We ran r²SCAN+D3(BJ) on a sheet of InRhF6 (C2/m) (2 layers) (remark: doubtful) and found that its reciprocal of the direction-averaged inverse hole effective mass is 5.623 m_e.

We ran r²SCANh on magnesium nickel oxide (Mg3NiO4) (Cmmm) and found that its magnetization M is 0.25 μ_B/atom.

When a 2D sheet of titanium telluride (TiTe5) (Cmcm) (1-layer slab) is calculated with r²SCAN+D3(BJ), the density of states within about 0.2 eV of the Fermi energy is 0.108 states/eV per atom.

We ran optB88-vdW on a neutral Sn-on-Pt antisite in TaSn2Pt2Se10 (P-3m1) (45-atom cell, from the pure elements) (remark: doubtful: it includes the strain energy of another functional's geometry) and found that its E_f is 0.20 eV.

When a substitutional arsenic impurity at the selenium site (As_{Se}) (site 3 of 4) in cesium titanium selenide (CsTi5Se8) (C2/m) (substituted fraction x = 1/16) is calculated with PET-OMAD-S (machine-learned potential), the ΔE_sub is 1.20 eV.

When a substitutional tin impurity at the nickel site (Sn_{Ni}) in Cu3Au-type MnNi3 (substituted fraction x = 1/24) is calculated with GGA-PBEsol (remark: doubtful), the total spin magnetic moment of the cell is 36.62 μ_B.

When a neutral Ni vacancy in Ti2RhNiSb2 (R3m) (24-atom cell) is calculated with optB88-vdW, the density of states within about 0.4 eV of the Fermi energy is 0.619 states/eV per atom.

When a neutral vacant cadmium site (Va_{Cd}) (site 3 of 3) in cadmium indium aluminum oxide (Cd3InAlO6) (R3m) (simulation box of 33 atoms) is calculated with GGA-PBEsol (remark: doubtful: the moment doesn't fit the electron count, so bands are partly filled on this k-mesh), the total spin magnetic moment of the cell is 1.75 μ_B and the highest spin magnetic moment among all atomic sites is 0.312 μ_B.

We ran r²SCAN on calcium cobalt arsenide (CaCo2As2) (P4/nmm) and found that its magnetization M is 0.14 μ_B/atom.

When a substitutional phosphorus impurity at the tellurium site (P_{Te}) (site 3 of 4) in tungsten molybdenum vanadium telluride (WMo2VTe8) (Pmm2) (substituted fraction x = 1/16) is calculated with BEEF-vdW, the density of states within about 0.4 eV of the Fermi energy is 0.414 states/eV per atom, the spin polarisation near the Fermi level is -2.88 %, the total spin magnetic moment of the cell is 0.903 μ_B and the highest spin magnetic moment among all atomic sites is 0.599 μ_B.

We ran GGA-PBEsol on Sr2Ca2SiGe (Imma) and found that its B0 is 34 GPa.

When the (110) facet of Ir-In-Ga compound Ir5InGa4 (P4/mmm) (d_slab = 8.5 Å) is calculated with vdW-DF2, the density of states within about 0.2 eV of the Fermi energy is 0.492 states/eV per atom.

We ran r²SCAN+SOC on the (100) facet of scandium arsenide (Sc2As) (P4/nmm) (d_slab = 11.8 Å) (remark: doubtful: it includes the strain energy of another functional's geometry) and found that its γ_surf is 1.25 J m-2.

We ran PBEsol+DMFT on the Mn-Pt-Cu compound MnPt2Cu6 (C2/m) (remark: not the ground state) and found that its maximum long-time d-shell magnetic moment in the paramagnetic phase is 3.630 μ_B and its largest instantaneous d-shell moment m_inst is 3.768 μ_B.

We ran GGA-PBEsol on the (001) facet of Mg-Pd compound MgPd2 (Pnma) (d_slab = 8.1 Å) and found that its density of states within about 0.2 eV of the Fermi energy is 0.571 states/eV per atom.

We ran GAM on YZn2Al2 (I4/mmm) and found that its B0 is 90 GPa.

When the (311) facet of nickel boride (Ni2B) (Fm-3m) (d_slab = 8.7 Å) is calculated with r²SCAN+rVV10, the γ_surf is 3.01 J m-2.

We ran DD-RSH-CAM on a neutral Sn vacancy (6-fold site) in Sn3O4 (Pbam) (42-atom cell) and found that its calculated maximum gap around the Fermi energy is 1.121 eV. When undoped Sn3O4 (phase not stated) is measured, the band gap is 2.9 eV (approximate value).

We ran r²SCAN on the scheelite-type LiBiF4 (101) surface (d_slab = 4.8 Å) and found that its electron affinity χ is 1.67 eV.

We ran PET-OMat-S (machine-learned potential) on a substitutional zinc impurity at the indium site (Zn_{In}) (6-fold site) in barium indium oxide (Ba2In2O5) (Ima2) (substituted fraction x = 1/8) and found that its ΔE_sub is 1.71 eV.

When a neutral N interstitial in MgTa2Pd9 (P4/mmm) (24-atom cell, from the pure elements) is calculated with GGA-PBEsol, the E_f is 0.96 eV.

When a neutral vacant cobalt site (Va_{Co}) in Mn-Co-Pd compound MnCoPd6 (P4/mmm) (simulation box of 32 atoms) is calculated with HSE06 (remark: doubtful: the run may have ended in a false, metastable or unconverged electronic or spin state), the density of states within about 0.4 eV of the Fermi energy is 0.500 states/eV per atom, the spin polarisation near the Fermi level is -52.75 % and the total spin magnetic moment of the cell is 32.22 μ_B.

We ran GGA-PBEsol on a neutral vacant silicon site (Va_{Si}) (next to 2 Ge, 1 Si and 1 Sn) in Sn5Ge3Si4 (P1) (simulation box of 24 atoms) and found that its calculated energy separation between the highest filled and lowest empty states is 0.000 eV.

When a substitutional lead impurity at the germanium site (Pb_{Ge}) (site 3 of 3) in K2Cu3Ge5O14 (P-1) (substituted fraction x = 1/5) is calculated with PBEsol+DMFT, the maximum long-time d-shell magnetic moment in the paramagnetic phase is 0.900 μ_B and the largest instantaneous d-shell moment m_inst is 0.959 μ_B.

We ran HSE06 on SrZn2Sb2O8 (P-3) and found that its effective mass of electrons is 0.41 m_e.

We ran r²SCAN on neutral antisite palladium on the titanium sublattice (Pd_{Ti}) (site 1 of 2) in Ti-Pt-Pd compound Ti2Pt3Pd3 (P63/mmc) (48-site supercell, all Δμ = 0 relative to the elemental phases) and found that its E_f is 3.33 eV.

We ran rev-vdW-DF2 on hafnium zirconium platinum sulfide (HfZr4PtS12) (C2/m) and found that its effective mass of electrons is 0.70 m_e.

When the La2NSeF (110) surface (C2/m) (d_slab = 11.4 Å) is calculated with r²SCAN, the VBM depth below vacuum is 4.65 eV.

When TiMo (Pm-3m) is calculated with GGA-PBEsol, the density of states within about 0.4 eV of the Fermi energy is 1.474 states/eV per atom and the ΔH_mix from the Im-3m end members Mo and Ti is -100.2 meV/atom.

We ran r²SCAN on the In3Ga2PSb4 (11-20) surface (R3m) (d_slab = 4.4 Å) and found that its calculated bandgap is 1.47 eV.

When the (100) facet of La-Rh-Pd-Ga compound LaRhPdGa2 (P4/nmm) (d_slab = 4.3 Å) is calculated with vdW-DF3-opt2, the work function φ is 3.06 eV.

When calcium nitride (Ca3N2) (C2/m) is calculated with HSE06, the calculated maximum gap around the Fermi energy is 2.381 eV and the calculated energy separation between the highest filled and lowest empty states is 2.381 eV. Experimentally, Ca3N2 (α, anti-bixbyite, Ia-3) has a band gap of 1.55 eV.